DFT results

## antiphase boundary on (0 0 1) with displacement vector 1/2[1 0 0] in fluorite NiSi2
PBEsol + Landauer transport results
remark: the same calculation in r2SCAN missed its lab check on pure metals' clean boundaries
specific resistance: 0.610 fΩ m²
mean electron reflection probability: 24.9 %
Landauer conductance per area: 0.4082 ×10¹⁵ S/m²

## the Σ59 (7-13)[11-2] symmetric tilt grain boundary in CsCl-type IrAl
LAK + Landauer transport results
remark: the same calculation in r2SCAN missed its lab check on pure metals' clean boundaries; may not be converged
specific resistance: 9.29 fΩ m²
mean electron reflection probability: 72.4 %
Landauer conductance per area: 0.07794 ×10¹⁵ S/m²

## asymmetric 33.6° grain boundary (-2 -13 5)/(-3 -3 2) (Σ33) in bcc W
PBEsol + SOC + Landauer transport results
remark: the same calculation in r2SCAN missed its lab check
specific resistance: 1.51 fΩ m²
mean electron reflection probability (incident from the (-2 -13 5) grain): 54.7 %
mean electron reflection probability (incident from the (-3 -3 2) grain): 53.9 %
Landauer conductance per area: 0.3608 ×10¹⁵ S/m²

## Σ19 (331)[1-10] symmetric tilt grain boundary in fcc Ir
LAK + Landauer transport results
remark: the same calculation in r2SCAN missed its lab check
specific resistance: 0.697 fΩ m²
mean electron reflection probability: 57.7 %
Landauer conductance per area: 0.8277 ×10¹⁵ S/m²

## the fcc Cu(111) / Os2Al3-type Ru2Al3(110) junction, listed from the bottom up, matched at 12:2 surface cells, strained by up to 2.6%, each crystal's close-packed rows turned from the last one's by 11°
r2SCAN + Landauer transport results
remark: this method missed its lab check on sharp joins of pure metals; an idealized interface
specific resistance: 1.68 fΩ m²
mean electron reflection probability (incident from the lower Cu): 71.3 %
mean electron reflection probability (incident from the upper Ru2Al3): 36.3 %
Landauer conductance per area: 0.3208 ×10¹⁵ S/m²

## fcc Cu(111) / Al-terminated θ-CuAl2(110) junction, stack given from the bottom upwards, 4:1 matched surface cells, coherency strain up to 2.7%, azimuthal misorientation 28° between successive crystals' close-packed rows
LAK + Landauer transport results
remark: the same calculation in r2SCAN missed its lab check on sharp joins of pure metals; an idealized interface; may not be converged
specific resistance: 0.726 fΩ m²
mean electron reflection probability (incident from the lower Cu): 48.8 %
mean electron reflection probability (incident from the upper CuAl2): 34.7 %
Landauer conductance per area: 0.5750 ×10¹⁵ S/m²

## Σ85 (13 1 0)[001] symmetric tilt grain boundary in bcc Mo
PBEsol + Landauer transport results
remark: the same calculation in r2SCAN missed its lab check
specific resistance: 0.272 fΩ m²
mean electron reflection probability: 25.8 %
Landauer conductance per area: 0.9458 ×10¹⁵ S/m²

## Σ21 (4-21)[11-2] symmetric tilt grain boundary in fluorite CoSi2
r2SCAN + Landauer transport results
remark: this method missed its lab check on pure metals' clean boundaries; may depend on the cell's size
specific resistance: 1.72 fΩ m²
mean electron reflection probability: 58.0 %
Landauer conductance per area: 0.3376 ×10¹⁵ S/m²

## fcc Al(111)/CsCl-type IrAl(110) interface, stacking listed from the bottom, 13:7 coincidence supercell, up to 1.1% strain, close-packed rows aligned
PBEsol + SOC + Landauer transport results
remark: the same calculation in r2SCAN missed its lab check on sharp joins of pure metals; an idealized interface
specific resistance: 3.65 fΩ m²
mean electron reflection probability (incident from the lower Al): 88.2 %
mean electron reflection probability (incident from the upper IrAl): 40.1 %
Landauer conductance per area: 0.1756 ×10¹⁵ S/m²

## Ta-terminated rock-salt TaN(111) / MnP-type NiSi(010) junction, stack given from the bottom upwards, 10:3 matched surface cells, coherency strain up to 1.7%, azimuthal misorientation 7° between successive crystals' close-packed rows
r2SCAN + Landauer transport results
remark: this method missed its lab check on sharp joins of pure metals; an idealized interface; may not be converged; a lower structure may exist
specific resistance: 2.33 fΩ m²
mean electron reflection probability (incident from the lower TaN): 83.2 %
mean electron reflection probability (incident from the upper NiSi): 48.4 %
Landauer conductance per area: 0.2823 ×10¹⁵ S/m²

## Σ11 (332)/[1-10] symmetrical tilt grain boundary in fcc rhodium
r2SCAN + Landauer transport results
remark: this method missed its lab check
specific resistance: 0.321 fΩ m²
mean electron reflection probability: 41.8 %
Landauer conductance per area: 1.300 ×10¹⁵ S/m²

## fcc-Cu(111)/C49-HfSi<sub>2</sub>(001) interface, stack given from the bottom upwards, 19:4 matched surface cells, coherency strain up to 1.9%, azimuthal misorientation 1° between successive crystals' close-packed rows
LAK + Landauer transport results
remark: the same calculation in r2SCAN missed its lab check on sharp joins of pure metals; an idealized interface; may not be converged
specific resistance: 5.31 fΩ m²
mean electron reflection probability (incident from the lower Cu): 87.2 %
mean electron reflection probability (incident from the upper HfSi2): 65.0 %
Landauer conductance per area: 0.1434 ×10¹⁵ S/m²

## rock-salt TaC(001) / bcc Mo(110) junction, stack given from the bottom upwards, 5:7 matched surface cells, coherency strain up to 0.6%, azimuthal misorientation 9° between successive crystals' close-packed rows
r2SCAN + Landauer transport results
remark: this method missed its lab check on sharp joins of pure metals; an idealized interface
specific resistance: 1.55 fΩ m²
mean electron reflection probability (incident from the lower TaC): 57.0 %
mean electron reflection probability (incident from the upper Mo): 65.9 %
Landauer conductance per area: 0.3956 ×10¹⁵ S/m²

## the L12 Al3Sc(111) / 4 atomic planes of bcc Ta(110) / L12 Al3Sc(111) junction, listed from the bottom up, matched at 4:15:4 surface cells, strained by up to 4%, each crystal's close-packed rows turned from the last one's by 22° then 22°, the two leads aligned
LAK + Landauer transport results
remark: the same calculation in r2SCAN missed its lab check on sharp joins of pure metals; an idealized interface
specific resistance: 2.64 fΩ m²
mean electron reflection probability: 59.0 %
Landauer conductance per area: 0.2234 ×10¹⁵ S/m²

## face-centred cubic Rh(111) contact with a 4-atomic-layer rocksalt-structure HfN(001) interlayer, bottom-up layer order, 5:3:5 surface meshes in the common cell, largest strain 1.9%, in-plane misorientation of close-packed rows 14° between layers 1 and 2 and 14° between layers 2 and 3, twinned electrodes
LAK + Landauer transport results
remark: the same calculation in r2SCAN missed its lab check on sharp joins of pure metals; an idealized interface
specific resistance: 26.5 fΩ m²
mean electron reflection probability: 98.3 %
Landauer conductance per area: 0.03709 ×10¹⁵ S/m²

## Σ21 (541)[-111] symmetric tilt grain boundary in fcc Cu
LAK + Landauer transport results
remark: the same calculation in r2SCAN missed its lab check
specific resistance: 0.118 fΩ m²
mean electron reflection probability: 12.0 %
Landauer conductance per area: 1.021 ×10¹⁵ S/m²

## hcp Ru(0001) / 7.3 N atoms per nm² / CsCl-type NiAl(110) junction, stacking listed from the bottom, 13:7 coincidence supercell, up to 1.1% strain, close-packed rows aligned
LAK + Landauer transport results
remark: the same calculation in r2SCAN missed its lab check on sharp joins of pure metals; an idealized interface; a lower structure may exist
specific resistance: 1.57 fΩ m²
mean electron reflection probability (incident from the lower Ru): 75.0 %
mean electron reflection probability (incident from the upper NiAl): 58.5 %
Landauer conductance per area: 0.4248 ×10¹⁵ S/m²

## VSi<sub>2</sub>/Cl/VSi<sub>2</sub> stack ((0001)-oriented C40 leads, 7 Cl atoms/nm²), lower layer first, close-packed rows parallel
LDA + Landauer transport results
remark: the same calculation in r2SCAN missed its lab check on sharp joins of pure metals; an idealized interface; its magnetic state is unsure
specific resistance: 6.86 fΩ m²
mean electron reflection probability: 75.1 %
Landauer conductance per area: 0.1095 ×10¹⁵ S/m²

## Mo-terminated A15 Mo3Al(001) / 7 atomic planes of Ta-terminated rock-salt TaN(111) / Mo-terminated A15 Mo3Al(001) junction, films in order from the bottom, supercell of 5/15/5 surface cells, strained ≤ 2.1% to match, close-packed rows of each film at 13° then 13° to those of the film below
PBEsol + Landauer transport results
remark: the same calculation in r2SCAN missed its lab check on sharp joins of pure metals; an idealized interface; a lower structure may exist
specific resistance: 4.09 fΩ m²
mean electron reflection probability: 69.8 %
Landauer conductance per area: 0.1705 ×10¹⁵ S/m²

## CoSi/C/CoSi stack ((001)-oriented B20 leads, 7.8 C atoms/nm²), lower layer first, close-packed rows parallel
r2SCAN + Landauer transport results
remark: this method missed its lab check on sharp joins of pure metals; an idealized interface; sensitive to the cell, as the crystal has few channels; a lower structure may exist
specific resistance: 48.7 fΩ m²
mean electron reflection probability: 76.2 %
Landauer conductance per area: 0.01565 ×10¹⁵ S/m²

## hcp-Re (31-43) twin GB
PBEsol + SOC + Landauer transport results
remark: the same calculation in r2SCAN missed its lab check
specific resistance: 1.58 fΩ m²
mean electron reflection probability: 60.4 %
Landauer conductance per area: 0.3826 ×10¹⁵ S/m²

## Σ25 (534)[11-2] symmetric tilt grain boundary in rock-salt TiN
r2SCAN + Landauer transport results
remark: this method missed its lab check on pure metals' clean boundaries; may not be converged
specific resistance: 1.10 fΩ m²
mean electron reflection probability: 59.0 %
Landauer conductance per area: 0.5370 ×10¹⁵ S/m²

## stack of C11b WSi<sub>2</sub>(110) (bottom), 7 atomic layers of N-terminated rocksalt TaN(111) (middle) and C11b WSi<sub>2</sub>(110) (top), films in order from the bottom, supercell of 3/7/3 surface cells, strained ≤ 3.4% to match, close-packed rows of each film at 19° then 19° to those of the film below
r2SCAN + Landauer transport results
remark: this method missed its lab check on sharp joins of pure metals; an idealized interface; a layer is distorted or partly rebuilt; sensitive to the cell, as the crystal has few channels; a lower structure may exist
specific resistance: 37.2 fΩ m²
mean electron reflection probability: 83.3 %
Landauer conductance per area: 0.02241 ×10¹⁵ S/m²

## Ta-terminated rock-salt TaN(111), 7 atomic planes thick, sandwiched between CsCl-type RhAl(110), films in order from the bottom, supercell of 8/12/8 surface cells, strained ≤ 2.9% to match, close-packed rows of each film at 7° then 7° to those of the film below
LAK + Landauer transport results
remark: the same calculation in r2SCAN missed its lab check on sharp joins of pure metals; an idealized interface; a layer is distorted or partly rebuilt
specific resistance: 11.5 fΩ m²
mean electron reflection probability: 81.6 %
Landauer conductance per area: 0.07098 ×10¹⁵ S/m²

## the (10-13) twin boundary in WC-type WC
LAK + Landauer transport results
remark: the same calculation in r2SCAN missed its lab check on pure metals' clean boundaries
specific resistance: 10.0 fΩ m²
mean electron reflection probability: 66.8 %
Landauer conductance per area: 0.06669 ×10¹⁵ S/m²

## MoSi<sub>2</sub>–C–MoSi<sub>2</sub> sandwich with C11b-structure (110) leads and 2.8 interlayer atoms per nm², lower layer first, close-packed rows parallel
r2SCAN + Landauer transport results
remark: this method missed its lab check on sharp joins of pure metals; an idealized interface; sensitive to the cell, as the crystal has few channels
specific resistance: 3.89 fΩ m²
mean electron reflection probability: 30.5 %
Landauer conductance per area: 0.07854 ×10¹⁵ S/m²

## Σ83 (735)[11-2] symmetric tilt grain boundary in fcc Au
PBEsol + Landauer transport results
remark: the same calculation in r2SCAN missed its lab check
specific resistance: 0.321 fΩ m²
mean electron reflection probability: 21.8 %
Landauer conductance per area: 0.6797 ×10¹⁵ S/m²

## bcc W(110)/hcp Ti(0001) (7 ML)/bcc W(110) junction, stack given from the bottom up, 15/14/15 in-plane cell matching, maximum strain 1.3%, parallel close-packed rows
LAK + Landauer transport results
remark: the same calculation in r2SCAN missed its lab check on sharp joins of pure metals; an idealized interface
specific resistance: 5.50 fΩ m²
mean electron reflection probability: 79.6 %
Landauer conductance per area: 0.1447 ×10¹⁵ S/m²

## Ru(0001)/N/Ru(0001) sandwich (hcp Ru, 7 N atoms per nm²), lower layer first, close-packed rows parallel
r2SCAN + Landauer transport results
remark: this method missed its lab check on sharp joins of pure metals; an idealized interface
specific resistance: 0.572 fΩ m²
mean electron reflection probability: 49.3 %
Landauer conductance per area: 0.8610 ×10¹⁵ S/m²

## the bcc Mo(110) / 4 atomic planes of W2N (fcc metal with ordered N in half of its octahedral holes)(001) / bcc Mo(110) junction, listed from the bottom up, matched at 8:3:8 surface cells, strained by up to 2.6%, each crystal's close-packed rows turned from the last one's by 8° then 8°
PBEsol + Landauer transport results
remark: the same calculation in r2SCAN missed its lab check on sharp joins of pure metals; an idealized interface; a layer is distorted or partly rebuilt; a lower structure may exist
specific resistance: 2.19 fΩ m²
mean electron reflection probability: 72.5 %
Landauer conductance per area: 0.3313 ×10¹⁵ S/m²

## the Σ19 (331)[1-10] symmetric tilt grain boundary in bcc Nb
LAK + Landauer transport results
remark: the same calculation in r2SCAN missed its lab check
specific resistance: 0.654 fΩ m²
mean electron reflection probability: 54.7 %
Landauer conductance per area: 0.8354 ×10¹⁵ S/m²

## bcc Mo(110) / W-terminated W5Si3-type W5Si3(110) junction, stack given from the bottom upwards, 18:4 matched surface cells, coherency strain up to 2.3%, azimuthal misorientation 7° between successive crystals' close-packed rows
PBEsol + SOC + Landauer transport results
remark: the same calculation in r2SCAN missed its lab check on sharp joins of pure metals; an idealized interface; may not be converged
specific resistance: 2.64 fΩ m²
mean electron reflection probability (incident from the lower Mo): 79.3 %
mean electron reflection probability (incident from the upper W5Si3): 47.6 %
Landauer conductance per area: 0.2399 ×10¹⁵ S/m²